First-principles data

According to r2SCAN+rVV10, orthorhombic Hf4Nb8TlSi12Sb8Te4 in Cmmm has an average surface energy γ_avg of the Wulff particle of 0.65 J/m², a percentage area of the main crystallographic form in the equilibrium habit of 71 %, a flatness of the Wulff construction of 5.15, a particle elongation (Gibbs–Wulff construction) of 1.01, a particle sphericity from the Wulff construction of 0.62 and a formation energy of a 5 nm nanoparticle of -0.414 eV/atom. At the DFT-r2SCAN level, trigonal RbLa3Hf4Sb2Te2O24 in P-3 (face: (1 0 4)) shows an average surface energy γ_avg of the Wulff particle of 0.62 J/m², a percentage area of the main crystallographic form in the equilibrium habit of 58 %, a flatness of the Wulff construction of 3.43, a particle elongation (Gibbs–Wulff construction) of 1, a particle sphericity from the Wulff construction of 0.70 and a formation energy of a 5 nm nanoparticle of -2.609 eV/atom. At the r2SCAN+rVV10 level, orthorhombic Cs2ZnBe2Te4 in Ibam shows an average surface energy γ_avg of the Wulff particle of 0.31 J/m², a percentage area of the main crystallographic form in the equilibrium habit of 50 %, a flatness of the Wulff construction of 1.03, a particle elongation (Gibbs–Wulff construction) of 1.09, a particle sphericity from the Wulff construction of 0.93 and a formation energy of a 5 nm nanoparticle of -0.716 eV/atom. At the DFT-r2SCAN level, tetragonal GdBi3O6 in P-4 shows an average surface energy γ_avg of the Wulff particle of 0.27 J/m², a percentage area of the main crystallographic form in the equilibrium habit of 84 %, a flatness of the Wulff construction of 1, a particle elongation (Gibbs–Wulff construction) of 2.64 and a formation energy of a 5 nm nanoparticle of -1.785 eV/atom. At the DFT-r2SCAN level, rhombohedral Co2O3 in R-3c shows an average surface energy γ_avg of the Wulff particle of 1.94 J/m², a percentage area of the main crystallographic form in the equilibrium habit of 70 %, a flatness of the Wulff construction of 1.06, a particle elongation (Gibbs–Wulff construction) of 1, a particle sphericity from the Wulff construction of 0.89 and a formation energy of a 5 nm nanoparticle of -1.188 eV/atom. According to DFT-r2SCAN, scheelite-type BaWO4 in I41/a has an average surface energy γ_avg of the Wulff particle of 0.52 J/m², a percentage area of the main crystallographic form in the equilibrium habit of 41 %, a flatness of the Wulff construction of 1.18, a particle elongation (Gibbs–Wulff construction) of 1, a particle sphericity from the Wulff construction of 0.93 and a formation energy of a 5 nm nanoparticle of -2.805 eV/atom. At the DFT-r2SCAN level, hexagonal Pb2Sc14N10S3 in P-6m2 shows an average surface energy γ_avg of the Wulff particle of 0.67 J/m², a percentage area of the main crystallographic form in the equilibrium habit of 68 %, a flatness of the Wulff construction of 3.95, a particle elongation (Gibbs–Wulff construction) of 1, a particle sphericity from the Wulff construction of 0.65 and a formation energy of a 5 nm nanoparticle of -1.835 eV/atom. According to DFT-r2SCAN, Fe6SiSb3 in P63/m has an average surface energy γ_avg of the Wulff particle of 0.71 J/m², a percentage area of the main crystallographic form in the equilibrium habit of 66 %, a flatness of the Wulff construction of 1, a particle elongation (Gibbs–Wulff construction) of 1.7, a particle sphericity from the Wulff construction of 0.90 and a formation energy of a 5 nm nanoparticle of 0.135 eV/atom. According to DFT-r2SCAN, monoclinic HfZrO4 in P21/c has an average surface energy γ_avg of the Wulff particle of 1.34 J/m², a percentage area of the main crystallographic form in the equilibrium habit of 46 %, a flatness of the Wulff construction of 1, a particle elongation (Gibbs–Wulff construction) of 1.03, a particle sphericity from the Wulff construction of 0.87 and a formation energy of a 5 nm nanoparticle of -3.629 eV/atom. According to r2SCAN+rVV10, tetragonal HgSiTe2 in I4/mcm has an average surface energy γ_avg of the Wulff particle of 0.26 J/m², a percentage area of the main crystallographic form in the equilibrium habit of 34 %, a flatness of the Wulff construction of 1, a particle elongation (Gibbs–Wulff construction) of 3.22, a particle sphericity from the Wulff construction of 0.82 and a formation energy of a 5 nm nanoparticle of 0.068 eV/atom. According to DFT-r2SCAN, orthorhombic SrRuO3 in Pnma has an average surface energy γ_avg of the Wulff particle of 1.09 J/m², a particle elongation (Gibbs–Wulff construction) of 1.06 and a formation energy of a 5 nm nanoparticle of -1.911 eV/atom. At the r2SCAN+rVV10 level, Na2La2Th5 in P-3m1 (face: (0 0 1)) shows an average surface energy γ_avg of the Wulff particle of 0.58 J/m², a percentage area of the main crystallographic form in the equilibrium habit of 60 %, a flatness of the Wulff construction of 3.13, a particle elongation (Gibbs–Wulff construction) of 1, a particle sphericity from the Wulff construction of 0.73 and a formation energy of a 5 nm nanoparticle of 0.226 eV/atom.